## gaseous CH3NC(CH3)N
ωB97M-V//ωB97X-D3(BJ) results
remark: not checked against measurements
adiabatic ionisation energy to the rearranged cation: 6.65 eV

## gaseous BiH, name: bismuth monohydride
PBE0-D3(BJ)//ωB97X-D3(BJ) results
adiabatic IE: 8.13 eV

## gaseous La(SiH3)Cl, name: chloro(silyl)lanthanum
ωB97M-V//ωB97X-D3(BJ) results
remark: not checked against measurements
adiabatic IE: 5.71 eV

## gaseous AlEtCl, name: chloro(ethyl)aluminium
B2GP-PLYP-D3(BJ)//ωB97X-D3(BJ) results
adiabatic IE: 6.81 eV

## gaseous NbCl4(NHMe), name: tetrachloro(methylamido)niobium
r2SCAN-D4//ωB97X-D3(BJ) results
remark: not checked against measurements; the ion is at best metastable
adiabatic IE: 8.57 eV

## gaseous SeMe(CF3), name: methyl(trifluoromethyl)selenium
CCSD(T)//ωB97X-D3(BJ) results
remark: not checked against measurements
adiabatic IE: 9.30 eV
EA (adiabatic, anion made up of loosely associated fragments): 0.25 eV
VDE (anion optimizes to a loose complex of fragments): 3.23 eV

## gaseous WF5(NHMe), name: pentafluoro(methylamido)tungsten
ωB97M-V//ωB97X-D3(BJ) results
remark: not checked against measurements; the ion is at best metastable
adiabatic IE: 9.59 eV

## gaseous GeHBr3, name: tribromogermane
B2GP-PLYP-D3(BJ)//ωB97X-D3(BJ) results
remark: not checked against measurements
adiabatic IE: 10.17 eV
vertical electron affinity: 0.46 eV
adiabatic electron affinity (AEA): 1.66 eV
vertical electron detachment energy of the anion: 3.10 eV

## gaseous OsOF3, name: trifluorooxoosmium
B2GP-PLYP-D3(BJ)//ωB97X-D3(BJ) results
remark: not checked against measurements
adiabatic IE: 10.48 eV
vertical electron affinity: 2.98 eV
adiabatic electron affinity (AEA): 3.48 eV

## gaseous XeF, name: xenon monofluoride
ωB97M-V//ωB97X-D3(BJ) results
remark: not checked against measurements
adiabatic IE: 10.51 eV
vertical electron affinity: 2.94 eV
EA (adiabatic, anion made up of loosely associated fragments): 3.34 eV
VDE (anion optimizes to a loose complex of fragments): 3.52 eV

## gaseous RuOI, name: iodooxoruthenium
PBE0-D3(BJ)//ωB97X-D3(BJ) results
remark: not checked against measurements; a ground state's spin is unsure
adiabatic IE: 8.96 eV
adiabatic electron affinity (AEA): 2.55 eV

## gaseous AlMe2(NHMe), name: dimethyl(methylamido)aluminium
PBE0-D3(BJ)//ωB97X-D3(BJ) results
remark: not checked against measurements
adiabatic IE: 8.07 eV